First-principles data

According to r2SCAN+rVV10, one NH3 molecule in organosilicate glass (SiCOH) with one methyl group to three Si (modelled as Si30C10O55H30) (at one cell's lowest site, centred 2.8 Å from the nearest atom of the undisturbed glass, closest contact H to O 2.44 Å, at rest) (remark: the glass is a bond-switching model) has a highest harmonic frequency of the guest (host atoms fixed) of 3560 1/cm, a guest harm. vib. freq. (2nd highest, glass fixed) of 3550 1/cm, a rigid-host harmonic frequency ω of guest mode 3 (in descending order of frequency) of 3430 1/cm, a 4th highest harmonic frequency of the guest (host atoms fixed) of 1640 1/cm, a 5th highest harmonic frequency of the guest (host atoms fixed) of 1640 1/cm and a 6th highest harmonic frequency of the guest (host atoms fixed) of 1070 1/cm.

At the r2SCAN+rVV10 level, one CO molecule in a-SiC:H with 42 at.% H (modeled as Si40C44H60) (at one cell's lowest site, centred 2.28 Å from the nearest atom of the undisturbed glass, closest contact C to H 2.24 Å, at rest) (remark: the glass is a bond-switching model; for the intact gas, which may also react with the glass) shows a highest harmonic frequency of the guest (host atoms fixed) of 2140 1/cm, a guest harm. vib. freq. (2nd highest, glass fixed) of 210 1/cm, a rigid-host harmonic frequency ω of guest mode 3 (in descending order of frequency) of 180 1/cm, a 4th highest harmonic frequency of the guest (host atoms fixed) of 160 1/cm, a 5th highest harmonic frequency of the guest (host atoms fixed) of 110 1/cm and a 6th highest harmonic frequency of the guest (host atoms fixed) of 90 1/cm.

At the r2SCAN+rVV10 level, one Ne atom in bridged organosilica glass (SiCOH) with 25% CH2 and 75% O bridges (simulated as Si32C16O48H32) (at one cell's lowest site, centred 2.73 Å from the nearest atom of the undisturbed glass, closest contact Ne to H 2.74 Å, at rest) (remark: the glass is a bond-switching model) shows a highest harmonic frequency of the guest (host atoms fixed) of 90 1/cm, a guest harm. vib. freq. (2nd highest, glass fixed) of 60 1/cm and a rigid-host harmonic frequency ω of guest mode 3 (in descending order of frequency) of 30 1/cm.

According to r2SCAN+rVV10, one triplet O2 molecule in low-density amorphous SiO2 (at one cell's bottleneck, centred 3.19 Å from the nearest atom of the undisturbed glass, closest contact O to O 3.19 Å, at the transition state) (remark: the glass is a bond-switching model; the search can miss sites where the gas takes an electron or reacts; what the saddle joins is unconfirmed; the top is approximate, as no saddle converged) has a highest harmonic frequency of the guest (host atoms fixed) of 1640 1/cm, a guest harm. vib. freq. (2nd highest, glass fixed) of 70 1/cm, a rigid-host harmonic frequency ω of guest mode 3 (in descending order of frequency) of 40 1/cm and a 4th highest harmonic frequency of the guest (host atoms fixed) of 40 1/cm.